DFT results

When ScRuGa2 [P21/m] is calculated with r²SCAN, the shear modulus of elasticity is 54 GPa and the Young's modulus is 141 GPa.
We ran r2SCAN+rVV10 on YTiP [P4/nmm] and found that its shear modulus of elasticity is 72 GPa and its Young's modulus is 177 GPa.
We ran r2SCAN+rVV10 on calcite-type AlBO3 [R-3c] and found that its shear modulus of elasticity is 156 GPa and its Young's modulus is 381 GPa.
When ordered TaW2.5Mo2.5 [C2/m] is calculated with r²SCAN, the shear modulus of elasticity is 133 GPa and the Young's modulus is 345 GPa.
We ran r²SCAN on Al7C3N3 [P63mc] and found that its shear modulus of elasticity is 113 GPa and its Young's modulus is 281 GPa.
We ran r²SCAN on yttrium monosilicide [Pnma] and found that its shear modulus of elasticity is 71 GPa and its Young's modulus is 171 GPa.
We ran r2SCAN+rVV10 on strontium indium sulfide [Pnma] and found that its shear modulus of elasticity is 35 GPa and its Young's modulus is 90 GPa.
We ran r2SCAN+rVV10 on La(CN2)F [Cmcm] and found that its shear modulus of elasticity is 44 GPa and its Young's modulus is 116 GPa.
We ran r²SCAN on Ba3FeN3 [P63/m] and found that its shear modulus of elasticity is 21 GPa and its Young's modulus is 53 GPa.
When Ge3Se4 [R-3m] is calculated with r2SCAN+rVV10, the shear modulus of elasticity is 17 GPa and the Young's modulus is 46 GPa.
When Y13Co2 [P-1] is calculated with r²SCAN, the shear modulus of elasticity is 23 GPa and the Young's modulus is 58 GPa.
We ran r²SCAN on hcp Cd [P63/mmc] and found that its shear modulus of elasticity is 23 GPa and its Young's modulus is 60 GPa. In the lab, Cd (P63/mmc) shows a shear modulus of 24 GPa (hexagonal) and a Young's modulus of 55 GPa (close-packed hexagonal).
We ran r²SCAN on SrIr2Ga3 [P6/mmm] and found that its shear modulus of elasticity is 44 GPa and its Young's modulus is 118 GPa.
We ran r²SCAN on Cr3Si-type V3Pt and found that its shear modulus of elasticity is 113 GPa and its Young's modulus is 288 GPa.
We ran r2SCAN+rVV10 on Lu2In [P63/mmc] and found that its shear modulus of elasticity is 38 GPa and its Young's modulus is 96 GPa.
We ran r²SCAN on WCu3Si8P12 [P1] and found that its shear modulus of elasticity is 54 GPa and its Young's modulus is 138 GPa.
When Cu2SiTe3 [Cc] is calculated with r²SCAN, the shear modulus of elasticity is 29 GPa and the Young's modulus is 74 GPa.
When Ag2GaBSe4 [I-4] is calculated with r²SCAN, the shear modulus of elasticity is 15 GPa and the Young's modulus is 43 GPa.
We ran r²SCAN on La9Ni5O19 [Fmm2] and found that its shear modulus of elasticity is 59 GPa and its Young's modulus is 155 GPa.
When half-Heusler NbCoSb [F-43m] is calculated with r²SCAN, the shear modulus of elasticity is 59 GPa and the Young's modulus is 157 GPa.
When HfZn4 [Imma] is calculated with r²SCAN, the shear modulus of elasticity is 47 GPa and the Young's modulus is 123 GPa.
When ScMgGa2 [P4/mmm] is calculated with r²SCAN, the shear modulus of elasticity is 61 GPa and the Young's modulus is 143 GPa.
We ran r²SCAN on glaserite-type Rb3YV2O8 and found that its shear modulus of elasticity is 26 GPa and its Young's modulus is 66 GPa.
We ran r²SCAN on calcium strontium orthosilicate [Pnma] and found that its shear modulus of elasticity is 44 GPa and its Young's modulus is 113 GPa.